Calculated properties

Rh4Ru4Mn4SiGe3 in P-43m | PET-OMat-S (machine-learned potential) | aggregate shear-wave velocity VS 3.033 km/s | ΘD (elastic) 423.1 K
CsCl-type PdSc, neutral Pd vacancy, 32-atom simulation cell, Sc-rich chemical potentials | r²SCAN | formation enthalpy 0.30 eV
In5Ir2Ba (1 0 0) in Immm, 6.5 Å thick layer | HSE06 | work function Φ 3.74 eV
MoWSe2Te2 in Cm | MS2 | directional harmonic mean hole mass ⟨1/mh*⟩⁻¹ 1.764 mₑ
W2Ta6Ca6N15Cl in R3m | HISS | density of states within about 0.4 eV of the Fermi energy 0.292 states/eV per atom
palladium diselenide in Pa-3, substitutional O impurity at the Se site, site fraction 1/16 | r²SCAN | density of states within about 0.4 eV of the Fermi energy 0.551 states/eV per atom
V4W5 in C2/m, (010) surface, 4.3 Å film | r²SCAN+SOC | work function Φ 4.74 eV
calcium carbonate-IIIb, neutral Ca vacancy (8-fold site), 40 atoms per supercell | DD-r²SCANH | theoretical widest DOS gap near the Fermi level EF 5.686 eV | theoretical energy gap between occupied and unoccupied states 1.975 eV | M_tot per cell 2 μB | maximum local spin moment 0.497 μB
Cd2RbCsSb2 in P4mm, substitutional Te impurity at the Sb site (site 1 of 2), site fraction 1/8 | GGA-PBEsol | substitutional energy -0.66 eV
Ag2Pd9Nb in P4/mmm, substitutional In impurity at the Pd site (site 1 of 4), site fraction 1/18 | r²SCAN+SOC | density of states within about 0.4 eV of the Fermi energy 0.782 states/eV per atom
In3NP2 in P3m1, neutral In vacancy (site 4 of 6), 36-atom cell, chemical potentials of the pure elements | vdW-DF (remark: doubtful: it includes the strain energy of another functional's geometry) | formation enthalpy 1.90 eV
AlZn2Ag4 in Cmmm, neutral Ag self-interstitial, 28 atoms per supercell | rMS-RPBEl (remark: doubtful: the cells may differ in a second way, such as a distortion that only some of them made, so their differences needn't come from the stated change) | density of states within about 0.4 eV of the Fermi energy 0.253 states/eV per atom
Ni3Co3Si4 in Pmm2 | HSE06 | density of states within about 0.4 eV of the Fermi energy 0.241 states/eV per atom | degree of spin polarisation around EF -3.53 % | maximum local spin moment 1.763 μB
Zn3Hg2S4Se (0 1 0) in Cm, 3.9 Å thick layer | HISS | EA 3.44 eV
Cu5AgNi (1 0 0) in I4mm, 5.3 Å thick layer | HSE06 (remark: doubtful: it includes the strain energy of another functional's geometry) | E_surf 1.39 J/m²
MnAs2F12, neutral F vacancy (site 2 of 6) in a sheet, 45 atoms per supercell | HSE06 | theoretical widest DOS gap near the Fermi level EF 2.577 eV | theoretical energy gap between occupied and unoccupied states 0.680 eV | M_tot per cell 14 μB | maximum local spin moment 4.389 μB